BaFeP [P4/nmm], neutral Ba vacancy, 24-atom cell, from the pure elements by SevenNet-0 (machine-learned potential) (remark: doubtful: it relaxed to a cell whose proportions differ from the given one's by over 8%) → energy of formation 1.02 eV
B2 ScZn, neutral Zn antisite on the Sc site, 32-atom cell, Sc-rich by r²SCAN → energy of formation 1.74 eV
S2SeTe2Zn5 [Cm, no. 8], neutral interstitial Se, 30-atom cell, from the pure elements by PET-OMAD-S (machine-learned potential) → energy of formation 1.94 eV
AlGa5Sn [P4/mmm, no. 123], neutral C in an interstitial position, 28-atom cell, from the pure elements by vdW-DF2 (remark: doubtful: it includes the strain energy of another functional's geometry) → energy of formation 4.45 eV
La3Rh2In3 [P-1], neutral In vacancy (3-fold site), 32-atom cell, from the pure elements by PET-OMat-S (machine-learned potential) → energy of formation 2.07 eV
Al2Mo5Ti [P-4m2, no. 115], neutral Ti vacancy, 32-atom cell, from the pure elements by HSE (remark: doubtful: it includes the strain energy of another functional's geometry) → energy of formation 4.38 eV
AsGa3InSb3 [Pmm2, no. 25], neutral Ga vacancy (site 2 of 3), 32-atom cell, from the pure elements by r²SCAN → energy of formation 2.32 eV
HgMgS2 [I-42d, no. 122], neutral interstitial S, 40-atom cell, from the pure elements by PET-OMat-S (machine-learned potential) → energy of formation 1.17 eV
Al3Ba2Ga4Mg [P-4m2, no. 115], neutral Mg antisite on the Ba site, 30-atom cell, from the pure elements by SOGGA (remark: doubtful: it includes the strain energy of another functional's geometry) → energy of formation 2.57 eV
BaO8Si2U [Cmcm, no. 63], neutral interstitial O, 24-atom cell, from the pure elements by r²SCAN (remark: doubtful: it includes the strain energy of another functional's geometry) → energy of formation 3.08 eV
Ba2Pd4GaSb3 [P-4m2], neutral Ga-on-Pd antisite (site 2 of 3), 30-atom cell, from the pure elements by GGA-PBEsol → energy of formation 0.47 eV
NbO8Ru2W [Pmmm, no. 47], neutral Ru vacancy (site 2 of 2), 36-atom cell, from the pure elements by r²SCAN → energy of formation 1.56 eV
As3In7NP3 [Imm2, no. 44], neutral In vacancy (site 6 of 7), 28-atom cell, from the pure elements by HSE (remark: doubtful: it includes the strain energy of another functional's geometry) → energy of formation 4.25 eV
Cu2HfSSe2 [P-1, no. 2], neutral S vacancy, 24-atom cell, from the pure elements by r²SCAN → energy of formation 4.14 eV
Ga2NP [Cm, no. 8], neutral Ga vacancy (site 1 of 4), 32-atom cell, from the pure elements by WC (remark: doubtful: it includes the strain energy of another functional's geometry) → energy of formation 2.44 eV
C4Ge3Si7 [P1, no. 1], neutral Si vacancy (site 2 of 7), 28-atom cell, from the pure elements by r²SCAN+SOC → energy of formation 1.17 eV